First-principles data

[RPBE//rev-vdW-DF2] Mo(OH)(ads) → MoO(ads) + H(ads) on the Mo(321) surface (remark: this method puts whole depositions too far uphill): reaction energy (each species adsorbed separately) = -1.20 eV
[rev-vdW-DF2] reaction Ru(acac)3* + O* → Ru(acac)2* + CH3C(O)2CHC(CH3)O* on Ru(10-15), acac: acetylacetonate (remark: this method puts whole depositions too far uphill): reaction energy (each species adsorbed separately) = -0.75 eV